First-principles data

We ran optB88-vdW//rev-vdW-DF2 on N$_2$H$_4$* → 2 NH$_2$* on NH-precovered Ru(0001) (5.9 NH/nm²) (periodic surface cell of 1.02 square nanometres) (remark: the same calculation in rev-vdW-DF2 missed its lab check on clean surfaces' barriers) and found that its forward barrier E$_a$,fwd, referenced to the adsorbed reactant is 0.26 eV and its ΔE$_{TS}$ relative to the clean surface (gas-phase reference for both) is 0.43 eV.
We ran HSE06 on interstitial O in amorphous In-Ga-Zn oxide (In:Ga:Zn = 4:1:1) (at a site where it rests at charge 0 as a peroxide ion, with O bonded to In at 2.16 Å, In at 2.18 Å, and O bonded to Zn at 2.07 Å, In at 2.32 Å, In at 2.40 Å) (remark: a learned potential made the glass; not checked against measurements, and a related check on crystals missed; a single hole may be bound too weakly; one site in one model) and found that its correlation energy U including structural relaxation is -0.84 eV.
When a Ga atom (bonded to 4 O; 3.33 Å from the defect) at an O vacancy (charge +2; the missing O was bonded to 1 In, 1 Ga and 1 Zn; nearest metals Zn at 1.9 Å, In at 2.2 Å, Ga at 2.5 Å, Ga at 3.2 Å and Ga at 3.3 Å) in InGaZnO$_4$ (amorphous, low density, 4.75 g/cm³) is calculated with r2SCAN (remark: such values missed their lab check; a learned potential made the glass), the nuclear quadrupole coupling constant C_Q of ⁷¹Ga is 29.1 MHz and the η$_Q$ is 0.65.
We ran rev-vdW-DF2 on CH3CH(CH3)NCHCHNH adsorbed on Ni/Si-terminated NiSi(111) (remark: this method missed its lab check on binding energies; the surface itself rearranges) and found that its Gibbs free energy change on adsorption (harmonic) at 200 °C and 10 Pa is -2.01 eV, its Gibbs free energy change on adsorption (harmonic) at 300 °C and 10 Pa is -1.68 eV and its Gibbs free energy change on adsorption (harmonic) at 400 °C and 10 Pa is -1.35 eV.
We ran RPBE on Cl in place of Si at the Σ3 (112)[1$\bar{1}$0] symmetric tilt boundary of CaF2-structure CoSi$_2$ (solute coverage of one atom per 1.04 nm²) (remark: not checked against measurements; the fracture surfaces are metastable) and found that its Rice-Wang strengthening energy per solute atom (positive = strengthening, negative = embrittling), solute in its most stable site on either fracture surface is -3.29 eV.
We ran r2SCAN-D4//PBE0-D3(BJ) on the gas-phase reaction VCl4 + HF → VFCl3 + HCl (remark: not checked against measurements; the barrier from the reactants' complex may be much higher) and found that its enthalpy of activation, ΔH‡, at T = 298 K for a single step, with separated reactants as the zero of enthalpy is 27.2 kJ mol⁻¹.
We ran r2SCAN+rVV10 on a short-circuited capacitor of tetragonal P4mm PbTiO$_3$(001) with Co-terminated CoAl(001) electrodes (17-cation-layer film, TiO$_2$ termination, CsCl-structured CoAl strained to the film lattice, abrupt monodomain model) (remark: not checked against measurements; carriers spilled into the film in r2SCAN+rVV10, so barriers and fields reflect a pinned band edge, not the interface) and found that its polarisation along the film normal at mid-thickness as a proportion of its bulk value is 81 %.
When a surface Al atom (bonded to 6 Ru and 4 Al, and to Ru of the adsorbate; level with the adsorbate-free surface's top heavy atom; one of 2 alike) beside reacted RuCp2 (split into C10H9Ru (on Al and Ru) and H (on Ru)) on bare RuAl(110) (coverage 1.00 per nm²) is calculated with r2SCAN on r2SCAN+rVV10 geometries (remark: other products may be lower), the ground-state partial charge on Al from Bader analysis is 1.91 e, the net Bader charge of the core-ionized aluminum atom, core-hole charge included is 0.46 e and the initial-state ΔBE(Al 2p3/2) range across like atoms (max − min) is 0.20 eV.
We ran HISS on near-interfacial nitrogen vacancy in the Si$_3$N$_4$/Si(001) system (0.1 Å from interface 1 into the Si, bonded to 3 Si atoms) (remark: one site in one model; shallow levels aren't counted) and found that its stable charge state q for E$_F$ = E$_V$ (Si) is 1 e and its stable charge state at the Si CBM is -1 e.
When CpH adsorbed on Si-terminated IrSi(011) (axes b < a < c) is calculated with detailed balance with unit sticking on r2SCAN+rVV10//rev-vdW-DF2 (remark: the same calculation in rev-vdW-DF2 missed its lab check on binding energies), the log10(k$_{des}$/s⁻¹) at 200 °C is -4.9, the log10(k$_{des}$/s⁻¹) at 300 °C is -0.8 and the log10(k$_{des}$/s⁻¹) at 400 °C is 2.0.
When gaseous WOCl⁻ (triplet, anion of: chlorooxotungsten) is calculated with B2GP-PLYP-D3(BJ)//ωB97X-D3(BJ) (remark: the singlet is spin-contaminated, so the true gap is probably about twice this; a ground state's spin is unsure), the ΔE$_{elec}$(singlet − triplet) is 0.27 eV.
We ran PBE0-D3(BJ)/SMD//B3LYP-D4 with 12 explicit outer waters on the aqueous half-reaction [Fe(NH3)5(H2O)]³⁺ + e⁻ ⇌ [Fe(NH3)5(H2O)]²⁺ (remark: the method's mean absolute error on like measurements is 0.19 V) and found that its standard-state reduction potential referenced to SHE is 1.02 V.
We ran RPBE + harmonic transition-state theory on rescaled rev-vdW-DF2 geometries and vibrations on inward diffusion of O at the Si-terminated TaSi2(10-12) surface (1.0 O atoms/nm², from its most stable site up to 2.15 Å deep to that 2.15 to 4.3 Å deep) (remark: not checked against measurements) and found that its decimal logarithm of the rate constant k in reciprocal seconds at 200 °C is 4.6, its decimal logarithm of the rate constant k in reciprocal seconds at 300 °C is 6.1 and its decimal logarithm of the rate constant k in reciprocal seconds at 400 °C is 7.1.
We ran r2SCAN on an O atom (bonded to 2 In, 1 Ga and 1 Zn at 1.91 to 2.16 Å) in amorphous In-Ga-Zn oxide (In:Ga:Zn = 2:1:1) (defect-free, quenched sample 4) (remark: such values missed their lab check; a learned potential made the glass) and found that its ¹⁷O quadrupolar coupling constant C_Q is 0.44 MHz and its η$_Q$ is 0.62.
We ran r2SCAN+rVV10 on a coherent epitaxial Ni film on Nb(110) (remark: this method missed its lab check on wetting) and found that its incremental formation energy per atom of layer 1 vs. unstrained bulk metal (negative values indicate wetting) is 0.02 eV, its layer 2 addition energy per atom, relative to the equilibrium bulk metal is 0.60 eV, its layer 3 addition energy per atom, relative to the equilibrium bulk metal is 0.51 eV, its energy per unit area to cover the bare substrate with one monolayer taken from the bulk metal is 0.04 J/m2, its monolayer binding energy per adatom, relative to atoms in vacuum, for the first ML (> 0 if bound) is 4.83 eV and its first-monolayer subsurface energy relative to the surface overlayer, per atom (negative if burial is favoured) is 0.27 eV.
When the reaction SiHCl3(g) → SiHCl2* + Cl* (dissociative adsorption) at the two atoms of one dimer (bare Ge and bare Ge) on otherwise hydrogen-terminated Ge(001) 2x1 surface (2.56 nm² simulation cell) is calculated with transition-state theory on HSE06-D3(BJ)//r2SCAN+rVV10 (remark: r2SCAN+rVV10 missed its lab check on barriers), the log10 of the reaction rate per free site in s⁻¹ from the gas at 1 Torr and 300 °C is 1.7, the log10 of the reaction rate per free site in s⁻¹ from the gas at 1 Torr and 400 °C is 1.6, the log10 of the reaction rate per free site in s⁻¹ from the gas at 1 Torr and 500 °C is 1.6, the common logarithm of the rate constant in s⁻¹ for the adsorbed reactant to cross the barrier at 300 °C is 8.6, the common logarithm of the rate constant in s⁻¹ for the adsorbed reactant to cross the barrier at 400 °C is 9.0 and the common logarithm of the rate constant in s⁻¹ for the adsorbed reactant to cross the barrier at 500 °C is 9.4.
We ran PBE0-D3(BJ)//ωB97X-D3(BJ) on the gas-phase dissociative electron attachment e⁻ + Ti(OEt)3 → Ti(OEt)2⁻ + OEt (remark: not checked against measurements; a structure keeps a stray imaginary mode) and found that its thermochemical onset at 0 K is 4.04 eV.
We ran PBEsol on anatase-type TiO$_2$ containing 2 oxygen vacancies and 2 Ti-site Ca for every 8 formula units (space group P$\bar{1}$, lowest-energy configuration sampled, fully relaxed at zero pressure, a ≤ b in the parent anatase frame, single domain, strain held fixed, 0 K) (remark: the same calculation in r2SCAN+rVV10 missed its lab check; the anatase cell is probably only metastable; the anatase cell is partly reconstructed) and found that its average static permittivity ⟨ε$_s$⟩ is 13.9, its zero-frequency relative permittivity along a is 13.7, its static ε$_r$ along b is 11.4 and its static permittivity parallel to the c axis is 16.5.
When Co solute at the fcc Cu Σ3 (111)[1$\bar{1}$0] STGB (coherent twin) (GB solute coverage = 1.51 atoms nm⁻²) is calculated with RPBE (remark: the same calculation in r2SCAN missed its lab check; the solute's site lies off the boundary plane), the segregation energy at the most stable site, relative to the most stable site in bulk Cu (negative = bound) is 0.01 eV.
We ran harmonic transition-state theory on rev-vdW-DF2 on the reaction BH$_3$* + F* → BH$_2$* + HF* on Mo(110) precovered with 10.7 F per nm² (periodic surface cell of 1.12 square nanometres) (remark: this method missed its lab check on clean surfaces' barriers; the layer rearranges into a higher form than its reference, and a lower one may exist; an adsorbed state may be short-lived; the layer has a lower arrangement that the search missed) and found that its lg(k$_{rev}$/s⁻¹) at 300 °C, site-normalised, unit coverages is 6.4.
When a regular O atom near the interface of amorphous Al2O3 on amorphous InGaZn4O7 (2.1 Å into the amorphous Al2O3 from interface 2, total charge +1, reaction: O-H → H on another O, sought towards the channel's middle) is calculated with r2SCAN + transition-state theory with a kT/h prefactor (remark: one path at one site in one model; the products have a lower arrangement; not checked against measurements), the decadic logarithm of the ZPVE-corrected rate constant of the reverse reaction in s⁻¹ at 125 °C is 5.2 and the decadic logarithm of the ZPVE-corrected rate constant of the reverse reaction in s⁻¹ at 400 °C is 8.6.
We ran LAK on r2SCAN geometries on an O atom (bonded to 3 In at 2.02 to 2.15 Å) in non-crystalline In–Ga–Zn oxide with [In]:[Ga]:[Zn] = 5:1:3 (sample 3, generated by quenching, no defect introduced) (remark: such values missed their lab check; a learned potential made the glass) and found that its ¹⁷O quadrupolar coupling constant C_Q is 4.29 MHz.
We ran transition-state theory on r2SCAN+rVV10 on the reaction C4H11OSi* → CH3* + C3H8OSi* at a full inhibitor layer of methoxytrimethylsilane (bound by SiMe3(OMe) → SiC4H11O* + ½ H2; 2.7 per nm²) on bare W(110) (1.48 nm² cell) (remark: this method missed its lab check on layers' densities and losses; a product that is written as adsorbed lies loose; other bonds change too; some of the layer's molecules broke further as it was packed; the product can fall back, so it assumes a further step that takes 1 s; the products may lie far above their lowest places) and found that its log10(r$_{net}$ / s⁻¹) per site at 150 °C, competing reactions neglected is -2.9, its log10(r$_{net}$ / s⁻¹) per site at 250 °C, competing reactions neglected is -2.3, its log10(r$_{net}$ / s⁻¹) per site at 350 °C, competing reactions neglected is -1.9 and its log10(r$_{net}$ / s⁻¹) per site at 450 °C, competing reactions neglected is -1.7.
When a Cl atom (bonded to Al of the surface) of reacted AlMe2Cl (split into C2H6Al (on Al and F) and Cl (on Al)) on AlN(0001) with 0.75 F per top-layer Al atom (adsorbed at an areal density of 1.00/nm²) is calculated with r2SCAN+rVV10 (remark: the slab has an unscreened polarization field; other products may be lower), the Cl–Al(surf) bond length is 2.14 angstrom and the vertical offset Δz from the highest non-H atom of the pre-adsorption surface is 0.4 angstrom.
We ran CCSD(T)//ωB97X-D3(BJ) on the gas-phase dissociative electron attachment e⁻ + MoMeCl4 → MoCl4⁻ + CH3 (remark: not checked against measurements; some of this molecule's thresholds have a large triples correction) and found that its thermochemical onset at 0 K is -1.78 eV.
We ran r2SCAN ΔSCF on F$_{i}$-Sn$_{In}$ in bixbyite In$_2$O$_3$ (charge 0, on the In site with 6 O at 2.18 Å, atom: F with 4 In at 2.20 to 2.52 Å and 6 O at 2.44 to 2.61 Å, part of the defect) (remark: such values missed their lab check, which had only other elements) and found that its F 1s binding energy minus that of fluorine substituting for oxygen in charge state +1 is -1.79 eV, its initial-state component of the F 1s XPS chemical shift, referenced to fluorine substituting for oxygen in the +1 charge state is -1.96 eV and its core-hole screening contribution to the F 1s binding-energy shift with respect to substitutional F_O with charge +1 is 0.17 eV.
When an ordered alloy with In on 1 of 16 Si sites in Si [Fd-3m] (neutral Si15In cell of symmetry F-43m, in shear on (111) along [11-2], other stresses relaxed) is calculated with RPBE, the true stress in shear at 1.4% strain is 0.47 GPa, the true stress in shear at 3.5% strain is 1.18 GPa, the true stress in shear at 7% strain is 2.42 GPa, the true stress in shear at 10.5% strain is 3.60 GPa, the true stress in shear at 14% strain is 4.55 GPa and the true stress in shear at 17.5% strain is 5.26 GPa.
We ran r2SCAN+rVV10+SOC on substitutional S on the O site in freestanding SnO monolayer (remark: an unsure charge correction; such values missed their lab check) and found that its double acceptor level (-1/-2) above E$_v$ is 3.37 eV, its double acceptor level (-1/-2) below E$_c$ is 0.03 eV and its (-1/-2) charge transition level relative to the vacuum level is -2.49 eV.
We ran HSE06 (relaxed in HSE06) on interstitial oxygen in amorphous Ga$_2$O$_3$ (site where the 0 charge state forms a peroxide anion, each O coordinated to two Ga, at 2.07 and 2.08 Å for one O and 1.92 and 1.96 Å for the other) (remark: a learned potential made the glass; not checked against measurements, and a related check on crystals missed; one site in one model) and found that its acceptor level (0/-1) below E$_c$ is 1.16 eV, its double acceptor level (-1/-2) below E$_c$ is 1.85 eV, its transition level (0/-2) above E$_v$ is 1.95 eV, its acceptor level (0/-1) above E$_v$ is 2.29 eV and its double acceptor level (-1/-2) above E$_v$ is 1.60 eV.
When atomic Br adsorbed on Si0.5Ge0.5(100)-(2×1), with one H on each dimer atom (areal density of adsorbates: 0.82 nm⁻²) is calculated with HSE06-D3//r2SCAN+rVV10 (remark: not checked against measurements; one random arrangement of the alloy; a bond of the surface opens), the adsorption energy E$_{ads}$ (negative = exothermic) is -1.74 eV and the adsorption energy relative to ½ Br$_2$ is -0.59 eV.
When a free pair of neutral sulfur and chromium atoms (state: lowest found, energy reference: free atoms) is calculated with scalar-relativistic ωB97M-V (remark: not checked against measurements), the interaction potential at an internuclear distance of 1.1 Å is 40.67 eV, the interaction potential at an internuclear distance of 1.2 Å is 25.48 eV, the interaction potential at an internuclear distance of 1.3 Å is 15.10 eV, the interaction potential at an internuclear distance of 1.4 Å is 8.299 eV, the interaction potential at an internuclear distance of 1.5 Å is 3.856 eV and the interaction potential at an internuclear distance of 1.6 Å is 1.039 eV.
When fcc Rh(100) capped with a thin melt-quenched SiOCH layer (layer loading 47 atoms per square nanometre, mean of 2 model structures, 116 Å² cell in plane) is calculated with LAK + Boltzmann transport (remark: the same calculation in r2SCAN missed its lab check; a learned potential made the layer), the diffusivity of surface scattering, 1 - p (0 if perfectly specular) is 0.788 and the surface-scattering contribution to the resistivity–thickness product per surface, thick-film limit is 5.20 μΩ cm nm.